First-principles data

SrZn3Ga9 (space group P-1) by GAM => electronic density of states near the Fermi level (within about 0.4 eV) 0.348 states/eV per atom
CsRbV2N4 (space group F-43m, cubic) by DFT (PBEsol) => refractive index difference n_e − n_o 0.000